First-principles data

ωB97M-V//ωB97X-D3(BJ) gives the gas-phase ion-pair formation e⁻ + HNMe2 → NMe2⁺ + H⁻ + e⁻ (parent molecule: dimethylamine) (remark: not checked against measurements; a ground state's spin is unsure; the ion is taken intact, though it has a lower isomer) a thermodynamic threshold energy at 0 K of 11.98 eV. r2SCAN+rVV10 gives polar orthorhombic (Pca21) Hf0.5Zr0.5O2 with Bi on 12.5% of the cation sites and compensating vacancies on 3.12% of the O sites (stress-free, one quasi-random Hf14Zr14Bi4O62 cell, uniform polarization reversal with oxygen crossing the cation planes, through Pbcm) (remark: this method missed its lab check; real films switch at far lower fields) an E$_{c}$,int from the path's maximum slope, forward direction of 16.1 MV/cm and an intrinsic E$_{c}$ from the steepest slope of the path (backward) of 14.3 MV/cm. CCSD(T)//ωB97X-D3(BJ) gives the OsO$_{2}$F⁺ + O + 2e⁻ channel in electron ionization of gaseous OsO$_{3}$F (remark: not checked against measurements; some of this molecule's thresholds have a large triples correction) a thermodynamic threshold energy at 0 K of 13.88 eV. rev-vdW-DF2//r2SCAN+rVV10 predicts that the removal of one surface atom as AlCl3(g) on AlN(10-10), with one OH on each top Al and one H on each top N, after adsorbing 4.3 HCl per nm² (surface unit cell of 0.93 nm²) (remark: not checked against measurements; a rebuilt layer, which a real surface needn't reach; an upper bound; the starting surface has a lower form) has a removal energy at the easiest site found, with any ligands taken from the surface of 4.81 eV.